At the HSE06 on r2SCAN+rVV10 geometries level, an unsupported 6-cation-layer ZrO2 (010) slab cleaved from the centrosymmetric orthorhombic Pbcn phase (indexed on a 5.0 × 5.6 × 5.2 Å cell, with 2 H2O taken up on each face per 26 Å² cell) (remark: this method missed its lab check; the Pbcn crystal isn't quite a minimum; it may have no barrier to the lower form; sensitive to the arrangement of H; only metastable; the k-mesh can miss a band edge) shows an ionisation energy (from the bulk band edge, mean of both faces) of 7.04 eV.
According to HSE06-D3(BJ)//r2SCAN+rVV10, the reaction Mg(C5H5)2(g) + H* → MgC5H5* + C5H6(g) (exchange with a surface group; the molecule's C atom bonds to the surface group's H atom, and the rest of the molecule stays on the surface) at a surface N atom on H-terminated InN(000-1) (H on three top atoms in four, 1.30 nm² cell) (remark: not checked against measurements; a lower path may exist; the saddle may be that of another motion) has an activation barrier (from the adsorbed state) of 1.54 eV, a transition-state energy (relative to the separated reactants) of 0.16 eV, a reverse barrier (from the adsorbed products) of 0.11 eV and an overall barrier (largest rise from any state to a later one, desorption included) of 1.54 eV.
According to r2SCAN meta-GGA, an Ge atom dissolved interstitially in amorphous W64B20N16 (relaxed from the largest voids, mean over sites) (remark: a learned potential made the glass) has a Bader charge of Ge (at the easiest hop's saddle) of -0.26 e, a Bader volume of Ge (at the easiest hop's saddle) of 15.4 Å³, a magnetic moment of Ge (at the easiest hop's saddle) of 0 μB and a distance from Ge to its nearest atom (at the easiest hop's saddle) of 2.26 Å.
According to LAK on r2SCAN geometries, an H on metal at an O vacancy holding one H (charge -1; with two electrons trapped on metals) in amorphous In-Ga-Zn-O (In:Ga:Zn = 3:1:1) (remark: such values missed their lab check, which had only other elements; a learned potential made the glass; most sites may ionize in a larger cell; some sites aren't minima in HSE06; some sites include a lasting rearrangement of the glass; most sites are probably less stable than at charge +1) has a size of the quadrupole coupling C_Q of ²H (mean over 30 sites) of 0.062 MHz, a size of the quadrupole coupling C_Q of ²H (lowest of 30 sites) of 0.022 MHz, a size of the quadrupole coupling C_Q of ²H (highest of 30 sites) of 0.103 MHz, a scatter (1σ) of the size of the quadrupole coupling C_Q of ²H (over 30 sites) of 0.019 MHz, a size of the quadrupole coupling C_Q of ²H (mean over the 5 sites where it's bonded to 2 In) of 0.048 MHz and a size of the quadrupole coupling C_Q of ²H (mean over the 3 sites where it's bonded to 1 In and 1 Ga) of 0.073 MHz.
According to rev-vdW-DF2, an ordered monolayer of the carboxylic acid C9H18O2 (R-COOH → RCOO* + ½ H2, R = octyl) on bare CoSi2(111), ending in a Si-Co-Si trilayer (4.1 molecules per nm², 2 per cell) (remark: this kind of calculation missed its lab check) has a monolayer thickness (from the uncoated surface's top atom to the molecules', not counting H) of 10.1 Å.
At the r2SCAN meta-GGA level, Pb at the Σ9 (114)[1-10] symmetric tilt grain boundary in bcc Mo (substituting for Mo 1.3 Å from the boundary plane, one solute atom per 0.84 nm²) (remark: this method missed its lab check) shows a segregation energy from a substitutional site in bulk Mo (negative if bound) of -0.56 eV.
According to HSE06 ΔSCF on r2SCAN+rVV10 geometries, a C atom (bonded to H and 2 O, and to O of the surface) of intact adsorbed HCOOH on clean h-La2O3(0001) surface (coverage 0.83 per nm²) (remark: not checked against measurements; at best metastable, as a reacted form is lower; a bond of the surface opens; a little less sure, as it converged slowly) has a core-level C 1s binding-energy shift (relative to C bonded to H and 2 O in gaseous HCOOH) of -2.57 eV.
At the r2SCAN+rVV10//rev-vdW-DF2 level, the reaction Ru(CH2CHCHCH2)(PhEt)* → Ru(CH2CHCHCH)(PhEt)* + H* on Ru(0001) precovered with 5.0 O per nm² (1.59 nm² cell, PhEt: ethylbenzene) (remark: the same calculation in rev-vdW-DF2 missed its lab check on clean surfaces' barriers) shows an energy of the transition state relative to the gas-phase reactant of -2.44 eV and an energy of the transition state less that on the clean surface, both relative to the gas of 1.12 eV.